| Compound | Symmetry | System | Functional | Remark | Result |
|---|---|---|---|---|---|
| bare Mo(110) surface | - | C atom (in C14H20HfO; bonded to H, 2 C and Hf, and to Mo of the surface) of reacted Hf(MeCp)2Me(OMe) (rearranged), adsorbed at a surface density of 0.65 × 10¹⁴ per cm² | RPBE ΔSCF on r2SCAN+rVV10 geometries | its lab check passed, but had no case like this; other products may be lower | EB(C 1s) (EF = 0, calibrated to one experimental line) 284.55 eV |
| a-InGaZnO (In:Ga:Zn = 3:1:1) | - | O atom (bonded to 1 In and 3 Zn; to 1 In and 2 Zn without the defect; 3.20 Å from the defect) at an O vacancy holding one H (charge -1; as H on metal; the missing O was bonded to 2 In and 2 Zn; nearest metals Zn at 1.7 Å, In at 2.2 Å, Zn at 2.3 Å, In at 2.6 Å and Zn at 3.7 Å) | DFT-r2SCAN | such values missed their lab check; a learned potential made the glass; it may ionize in a larger cell; metals trap two of the electrons, and in HSE06 such forms are almost never as stable as charge +1 | electric quadrupole coupling constant C_Q of the O-17 nucleus -2.49 MHz; electric field gradient asymmetry parameter 0.57 |
| the reaction Rh(acac)(CO)2* → Rh(acac)(CO)* + CO* on Rh(211) precovered with 7.3 CO per nm² | - | 1.78 nm² cell, acac: acetylacetonate | optB88-vdW//rev-vdW-DF2 | the same calculation in rev-vdW-DF2 missed its lab check on clean surfaces' barriers | activation energy (Ea) relative to the adsorbed reactant state 0.22 eV; apparent activation energy relative to the gas-phase reactant -2.17 eV |
| one adsorbed H atom on an Ir(100) substrate | - | - | DFT-PBEsol | not checked against measurements | adatom adsorption energy E_ads (gas-phase atom as zero, negative if bound) -3.148 eV |
| amorphous In-Ga-Zn oxide (In:Ga:Zn = 1:3:6) | - | O atom (neighbours Zn at 1.96 Å (which has 4 O), Zn at 2.00 Å (4 O), Zn at 2.05 Å (4 O), Zn at 2.19 Å (4 O), In at 2.60 Å (6 O)), defect-free, quenched sample 5, 1 eV broadening, energy scale calibrated to ZnO's measured peak | LAK with a full core hole on r2SCAN geometries | not checked against measurements; a learned potential made the glass | O K-edge XAS peak cross-section (1st of 2 peaks) 1.15 Mb; cross section at the 2nd of 2 maxima in the O K-edge NEXAFS 0.51 Mb |
| O vacancy near the interface of SiO2 on relaxed Si0.25Ge0.75(001) | - | 1.4 Å into the amorphous SiO2 from interface 1, total charge 0, reaction: Si-Si + H2 → Si-H + H-Si | HSE06 + transition-state theory with a kT/h prefactor | one path at one site in one model; the products have a lower arrangement; not checked against measurements | log10 of the ZPE-corrected reverse rate constant in s⁻¹ at 125 °C -9.0; log10 of the ZPE-corrected reverse rate constant in s⁻¹ at 400 °C 0.2 |
| disilicon dinitride oxide (Si2N2O) | Cmc21, no. 36 | point defect O(N), spin magnetic moments of 1 and 0 μB in charge states -2 and -3, respectively | DD-r2SCAN | one charge is never the lowest (negative U) | configuration-coordinate difference ΔQ between the q = -2 and q = -3 equilibrium geometries 4.94 amu^½ Å; peak atomic displacement for the -2/-3 charge-state pair 0.72 Å |
| c-silicon | - | point defect N(i), charge-neutral, 1 unpaired spin | PBEsol (partly with r2SCAN force constants) + T-matrix | not checked against measurements; leaves out scattering by the defect's spin or reorientation; from a small supercell, whose images affect the defect strongly | lowest resonance frequency of phonon scattering from scattering phase shifts, sharp and broad resonances alike 2.4 THz |